{"compound": "Ag adatom on monolayer 1H-MoS2 (free-standing, one S vacancy in the upper face) under 4% biaxial tension", "system": "adsorption site on approach from below", "method": "r2SCAN+rVV10", "Ag Bader charge [e]": 0.55, "site-projected moment of Ag (Hirshfeld scheme) [Bohr magnetons]": 0.01, "N↑ − N↓ [Bohr magnetons]": 1, "minimum Ag–S distance [Å]": 2.53, "minimum Ag–Mo distance [Å]": 3.10}
{"compound": "tungsten mononitride", "space_group": "Pm-3m, No. 221", "system": "Ag atom occupying a N lattice site", "method": "r2SCAN", "net Bader charge of silver [e]": -0.15, "Ag site moment, m(Ag) [Bohr magnetons]": 0.0, "relaxation volume [Å^3]": 10.8, "minimum Ag-N distance [Å]": 2.31, "minimum Ag-W distance [Å]": 2.59}
{"compound": "one Ag atom on free-standing monolayer h-BN with a four-atom hole (one N and its three neighbours)", "system": "where it lands", "method": "r2SCAN+rVV10", "Ag Bader charge [e]": 0.94, "site-projected moment of Ag (Hirshfeld scheme) [Bohr magnetons]": 0.00, "N↑ − N↓ [Bohr magnetons]": 1, "minimum Ag–N distance [Å]": 1.97, "minimum Ag–B distance [Å]": 2.47}
{"compound": "zirconium nitride (ZrN)", "space_group": "Fm-3m", "system": "silver dopant on a zirconium site (Ag_Zr)", "method": "r2SCAN", "net Bader charge of silver [e]": 0.45, "Ag site moment, m(Ag) [Bohr magnetons]": 0.0, "relaxation volume [Å^3]": 2.5, "minimum Ag-N distance [Å]": 2.42}
{"compound": "one silver atom on an unsupported 1H-WSe2 monolayer with two neighbouring selenium vacancies on the upper side", "system": "adsorption site on approach from below", "method": "r2SCAN+rVV10", "Ag Bader charge [e]": 0.45, "site-projected moment of Ag (Hirshfeld scheme) [Bohr magnetons]": 0.01, "N↑ − N↓ [Bohr magnetons]": 1, "minimum Ag–Se distance [Å]": 2.69}
{"compound": "tantalum carbide (TaC)", "space_group": "Fm-3m", "system": "silver dopant on a tantalum site (Ag_Ta)", "method": "r2SCAN", "net Bader charge of silver [e]": 0.49, "Ag site moment, m(Ag) [Bohr magnetons]": 0.0, "relaxation volume [Å^3]": 3.7, "minimum Ag-C distance [Å]": 2.34}
{"compound": "wurtzite ZnO", "space_group": "P63mc", "system": "Ag on Zn's site next to S on O's site, charge +3, atom: Ag with 3 O at 2.27 to 2.73 Å, 1 S at 2.32 Å and 4 Zn at 2.54 to 2.81 Å, part of the defect", "method": "r2SCAN", "net Bader charge on Ag in the ground state [e]": 0.39}
{"compound": "an extra Ag atom in amorphous Ti47N33O20", "system": "relaxed from the largest voids, mean over sites", "method": "r2SCAN", "remark": "a learned potential made the glass", "Bader charge of Ag at the saddle point of the lowest-barrier hop [e]": 0.17, "QTAIM atomic volume of Ag at the saddle point of the hop with the smallest migration barrier [Å^3]": 17.9, "magnetic moment on Ag at the transition state for the lowest-energy-barrier hop [Bohr magnetons]": 0.0, "distance between Ag and the closest neighboring atom at the saddle point of the lowest-barrier jump [Å]": 2.15}
{"compound": "tungsten disilicide (WSi2)", "space_group": "I4/mmm", "system": "vacancy-mediated migration of silver, substituting for Si, as a complex with a vacant Si site", "method": "r2SCAN", "Q_B(Ag, TS) from Bader charge analysis [e]": -0.47, "transition-state silver magnetic moment [Bohr magnetons]": 0.0, "saddle-point relaxation volume [Å^3]": 6.8, "minimum Ag-Si distance at the transition state [Å]": 2.47, "minimum Ag-W distance at the transition state [Å]": 2.70}
{"compound": "titanium carbide (TiC)", "space_group": "Fm-3m", "system": "migration of the silver interstitial", "method": "r2SCAN", "Q_B(Ag, TS) from Bader charge analysis [e]": 0.03, "transition-state silver magnetic moment [Bohr magnetons]": 0.0, "saddle-point relaxation volume [Å^3]": 26.5, "minimum Ag-C distance at the transition state [Å]": 1.93, "minimum Ag-Ti distance at the transition state [Å]": 2.23}
{"compound": "ditantalum nitride (Ta2N)", "space_group": "P-31m", "system": "interstitial silver atom (Ag_i)", "method": "r2SCAN", "net Bader charge of silver [e]": -0.81, "Ag site moment, m(Ag) [Bohr magnetons]": 0.0, "relaxation volume [Å^3]": 17.5, "minimum Ag-Ta distance [Å]": 2.47, "minimum Ag-N distance [Å]": 2.59}
{"compound": "tantalum hemicarbide (Ta2C)", "space_group": "P-3m1", "system": "migration of the silver interstitial", "method": "r2SCAN", "Q_B(Ag, TS) from Bader charge analysis [e]": -0.91, "transition-state silver magnetic moment [Bohr magnetons]": 0.0, "saddle-point relaxation volume [Å^3]": 27.3, "minimum Ag-Ta distance at the transition state [Å]": 2.21, "minimum Ag-C distance at the transition state [Å]": 2.83}
{"compound": "added Ag atom in a-TiSi", "system": "geometry-optimized from the largest cavities, site average", "method": "r2SCAN", "remark": "a learned potential made the glass", "net Bader charge on Ag in the relaxed resting position [e]": -0.81, "volume enclosed by the zero-flux surfaces around Ag at its equilibrium site [Å^3]": 18.4, "m_Ag at the local minimum [Bohr magnetons]": 0.0, "minimum interatomic distance to Ag at its resting site [Å]": 2.39}
{"compound": "tungsten carbide (WC)", "space_group": "P-6m2", "system": "migration of the silver interstitial", "method": "r2SCAN", "net atomic charge of Ag from Bader analysis, lowest-energy state [e]": -0.41, "local magnetic moment on Ag in the most stable configuration [Bohr magnetons]": 0.0, "defect relaxation volume in the ground state [Å^3]": 19.7, "nearest silver-carbon separation in the lowest-energy state [Å]": 2.02, "nearest silver-tungsten separation in the lowest-energy state [Å]": 2.34}
{"compound": "Nb2N", "space_group": "P-31m", "system": "Ag on Nb's site", "method": "r2SCAN", "net Bader charge of silver [e]": -0.26, "Ag site moment, m(Ag) [Bohr magnetons]": 0.0, "relaxation volume [Å^3]": 2.2, "minimum Ag-N distance [Å]": 2.35, "minimum Ag-Nb distance [Å]": 2.87}
{"compound": "Ag adatom on a free-standing 1H-MoSe2 monolayer containing a single top-layer Se vacancy", "system": "as adsorbed, incident from above", "method": "r2SCAN+rVV10", "Ag Bader charge [e]": 0.05, "site-projected moment of Ag (Hirshfeld scheme) [Bohr magnetons]": 0.06, "N↑ − N↓ [Bohr magnetons]": 1, "minimum Ag–Mo distance [Å]": 2.78}
{"compound": "gold (Au)", "space_group": "Fm-3m", "system": "Ag_Au at the unstable stacking fault along the 1/6[11-2] slip path on (111)", "method": "r2SCAN", "net atomic charge of Ag from Bader analysis, site nearest the fault plane [e]": 0.30, "d_min(Ag–X) at the site nearest the fault plane, X = any neighboring atom [Å]": 2.854, "silver Bader net charge away from the fault (bulk-like site) [e]": 0.30, "Ag nearest-neighbour distance far from the fault plane [Å]": 2.911, "ΔV_rel at a site remote from the fault plane [Å^3]": -0.4}